We ran r2SCAN on NiSi (C2/m) and found that its formation energy is -0.40 eV per atom. Experiment gives NiSi (Pnma) a formation enthalpy of -85.9 kJ/mol.
We ran PET-OMat-S (machine-learned potential) on GaNi₃Mn (C2/c) and found that its formation energy is -0.25 eV per atom.
When CuAl2Se4 (I-42m) is calculated with LDA (remark: doubtful: it includes the strain energy of another functional's geometry), the formation energy is -0.59 eV per atom.
We ran optPBE-vdW on TiSnS₂Te₂ (Imm2) and found that its formation energy is -0.67 eV per atom.
We ran HSE06 on Ti5Ga11 (P4mm) and found that its formation energy is -0.44 eV per atom.
We ran PBEsol on Co₄FeMn₅ (P4/mmm) and found that its formation energy is 0.04 eV per atom.
When Cu₈Ba₄Te₃Se₅ (Pm) is calculated with MACE-MPA-0 (machine-learned potential), the formation energy is -0.82 eV per atom.
When ZnSrC₂O₆ (R3̄) is calculated with WC, the formation energy is -1.89 eV per atom.